## C16 Zr2Fe
DFT (PBEsol) results
magnetic moment: 0.00 μB per atom